Calculated properties

At the DFT (r2SCAN) level, Lu/AlSb(110) shows an interface energy of -1.40 J m⁻². At the DFT (r2SCAN) level, TiGe2/SiGe(001) shows an interface energy of 1.26 J m⁻². At the DFT (r2SCAN) level, Tm/InAlAs2(001) shows an interface energy of -2.95 J m⁻². At the DFT (r2SCAN) level, Ru2Si/AlGaAs2(110) shows an interface energy of 0.529 J m⁻². At the DFT (r2SCAN) level, CaSi/AlP(001) shows an interface energy of 0.0685 J m⁻². According to DFT (r2SCAN), HfGe2/AlGaAs2(001) has an interface energy of 0.00979 J m⁻². At the DFT (r2SCAN) level, PtGe/AlGaAs2(110) shows an interface energy of 0.781 J m⁻². According to DFT (r2SCAN), Sc/ZnS(001) has an interface energy of -3.06 J m⁻². According to DFT (r2SCAN), HfSi2/InAs(001) has an interface energy of 0.182 J m⁻². At the DFT (r2SCAN) level, Sb/InP(001) shows an interface energy of 0.489 J m⁻². According to DFT (r2SCAN), Be/ZnTe(001) has an interface energy of 1.54 J m⁻². At the DFT (r2SCAN) level, Co2Si/Ge(110) shows an interface energy of 1.45 J m⁻². At the DFT (r2SCAN) level, Cr/Si(001) shows an interface energy of 0.886 J m⁻². According to DFT (r2SCAN), Tm/CdS(0001) has an interface energy of -4.72 J m⁻². According to DFT (r2SCAN), IrSi on In2AsP(001) has an interface energy of 1.15 J m⁻². At the DFT (r2SCAN) level, ZrSi2/AlSb(110) shows an interface energy of 0.842 J m⁻². According to DFT (r2SCAN), YSi/CdZnTe2(001) has an interface energy of -0.942 J m⁻². According to DFT (r2SCAN), VGe2 on Ge(110) has an interface energy of 0.906 J m⁻². According to DFT (r2SCAN), IrO2/GaAs(001) has an interface energy of -1.28 J m⁻². At the DFT (r2SCAN) level, Hf5Ge3 on Ge(110) shows an interface energy of 0.667 J m⁻². At the DFT (r2SCAN) level, Cr3Si/CdSe(000-1) shows an interface energy of 1.67 J m⁻². According to DFT (r2SCAN), Ni2Si/BAs(110) has an interface energy of 1.89 J m⁻². According to DFT (r2SCAN), V5Si3/Ge(110) has an interface energy of 1.47 J m⁻². According to DFT (r2SCAN), Cr/Ga2AsP(110) has an interface energy of 1.53 J m⁻². At the DFT (r2SCAN) level, K/Si(111) shows an interface energy of 0.431 J m⁻². At the DFT (r2SCAN) level, Pt2Ge on BeTe(001) shows an interface energy of 0.623 J m⁻². At the DFT (r2SCAN) level, Zr5Si3/ZnSe(001) shows an interface energy of 0.139 J m⁻². At the DFT (r2SCAN) level, Ru2Si/GaAs(110) shows an interface energy of 0.524 J m⁻². According to DFT (r2SCAN), PtSi/Si(001), with interfacial Li has an interface energy of 0.488 J m⁻². At the DFT (r2SCAN) level, TiSi2 on Ge(111) shows an interface energy of 1.51 J m⁻². According to DFT (r2SCAN), Mo/InP(110) has an interface energy of 1.17 J m⁻². At the DFT (r2SCAN) level, Sb/ZnTe(110) shows an interface energy of 0.533 J m⁻².